DFT results

Task: estimate the hybrid DFT (HSE06) result for orthorhombic AgB2CuSe4 in P2221, orthorhombic.
Answer: calculated least direct gap 2.42 eV

Task: estimate the isotropic Eliashberg theory in r²SCAN result for hexagonal B6MoTiV in P6mm, hexagonal.
Answer: superconducting temperature by isotropic Eliashberg theory 2.7 K

Task: estimate the DFT (r2SCAN) result for Hf2IrAl3 in Ama2.
Answer: energy of formation -0.79 eV/atom

Q: What does r²SCAN+rVV10 give for triclinic O10SbV3 in P1, triclinic?
A: The bulk modulus is 132 GPa.

Task: estimate the HSE06+D3 result for HgP4 in R-3m.
Answer: energy of formation 0.07 eV/atom

Q: What does DFT (r2SCAN) give for a (001)-oriented monoclinic O4TmY surface in Cm, monoclinic?
A: The surface energy is 1.13 J/m2.

Task: estimate the DFT (r2SCAN) result for hexagonal B8HgTi5 in P-6m2, hexagonal.
Answer: volume 10.0 Å³/atom

Q: What does DFT (r2SCAN) give for a (001)-oriented tetragonal MgSbZr surface in I4/mmm, tetragonal?
A: The work function is 3.50 eV.

Q: What does strained cells' levels (r²SCAN, without spin-orbit coupling) give for cubic GePtTe in P213, cubic (temperature: 300, bands: hse06, carriers: holes, doping: 19)?
A: The holes' deformation potential is 2.0 eV.

Q: What does DFT (r2SCAN) give for orthorhombic AgCa2CuO4 in Cmce, orthorhombic?
A: The density is 5.14 g/cm³, the energy above competing phases is 18 meV/atom and the cohesive energy is 4.66 eV/atom.

Q: What does phonons at Γ and the response to a field (r²SCAN+rVV10) give for Cd4BeTe5 in I-4?
A: The static permittivity, as AMSET was given it is 10.4 and the polar phonon's effective energy is 21 meV.

Task: estimate the r²SCAN+rVV10 result for a (001)-oriented triclinic Br2F8LiMo2NaO2 surface in P-1, triclinic.
Answer: surface energy 0.10 J/m2